Q: What does PBEsol + Boltzmann transport give for BiPd [P6$_3$/mmc, #194] (remark: the same calculation in r2SCAN missed its lab check)?
A: The electron mean free path at 295 K, as ρλ over the phonon-limited resistivity (along a) is 9.00 nm, the electron mean free path at 295 K, as ρλ over the phonon-limited resistivity (along c) is 8.38 nm, the current-weighted electron mean free path at 295 K (along a) is 9.60 nm and the current-weighted electron mean free path at 295 K (along c) is 9.81 nm.

Q: What does RPBE + Boltzmann transport give for L21 AlTiCu$_2$ (remark: the same calculation in r2SCAN missed its lab check)?
A: The electron mean free path at 295 K, as ρλ over the phonon-limited resistivity is 7.02 nm and the current-weighted electron mean free path at 295 K is 7.17 nm.

Task: estimate the r2SCAN + Boltzmann transport result for Au$_2$Y [I4/mmm, #139] (remark: this method missed its lab check).
Answer: electron mean free path at 295 K, as ρλ over the phonon-limited resistivity (along a) 14.2 nm, electron mean free path at 295 K, as ρλ over the phonon-limited resistivity (along c) 15.6 nm, current-weighted electron mean free path at 295 K (along a) 15.3 nm and current-weighted electron mean free path at 295 K (along c) 16.3 nm

Task: estimate the PBEsol + Boltzmann transport result for ScPd [Pm-3m] (remark: the same calculation in r2SCAN missed its lab check).
Answer: electron mean free path at 295 K, as ρλ over the phonon-limited resistivity 6.55 nm and current-weighted electron mean free path at 295 K 7.08 nm

Task: estimate the RPBE + Boltzmann transport result for Al$_2$IrLi [Fm-3m, #225] (remark: the same calculation in r2SCAN missed its lab check).
Answer: electron mean free path at 295 K, as ρλ over the phonon-limited resistivity 8.36 nm and current-weighted electron mean free path at 295 K 9.64 nm

Q: What does PBEsol + Boltzmann transport give for CrB-type YSi [Cmcm, #63] (remark: the same calculation in r2SCAN missed its lab check)?
A: The electron mean free path at 295 K, as ρλ over the phonon-limited resistivity (along a) is 8.20 nm, the electron mean free path at 295 K, as ρλ over the phonon-limited resistivity (along b) is 8.91 nm, the electron mean free path at 295 K, as ρλ over the phonon-limited resistivity (along c) is 7.09 nm, the current-weighted electron mean free path at 295 K (along a) is 8.34 nm, the current-weighted electron mean free path at 295 K (along b) is 9.24 nm and the current-weighted electron mean free path at 295 K (along c) is 7.82 nm.

Task: estimate the PBEsol + Boltzmann transport result for fluorite-type Ga$_2$Au (remark: the same calculation in r2SCAN missed its lab check).
Answer: electron mean free path at 295 K, as ρλ over the phonon-limited resistivity 10.8 nm and current-weighted electron mean free path at 295 K 11.6 nm

Q: What does PBEsol + Boltzmann transport give for LiBi [P4/mmm] (remark: the same calculation in r2SCAN missed its lab check)?
A: The electron mean free path at 295 K, as ρλ over the phonon-limited resistivity (along a) is 11.2 nm, the electron mean free path at 295 K, as ρλ over the phonon-limited resistivity (along c) is 7.58 nm, the current-weighted electron mean free path at 295 K (along a) is 11.2 nm and the current-weighted electron mean free path at 295 K (along c) is 8.78 nm.